Ta on Ni's site in amorphous Ni55W45 (mean over sites) was studied in PBEsol on r2SCAN geometries (remark: not checked against measurements; a learned potential made the glass; only 1 site gave a value; sites were chosen for an easy hop of the host's atom), where its barrier to jump into a neighbouring Ni vacancy equals 0.09 eV.